First-principles data

At the r2SCAN level, Ga-site Ti near the a-HfO2/a-InGa3Zn2O8 interface (within non-crystalline InGa3Zn2O8, 3.0 Å from interface no. 1) (remark: one site in one model; shallow levels aren't counted) shows a most stable charge state over the full EF range of the a-InGa3Zn2O8 bandgap of 1 e.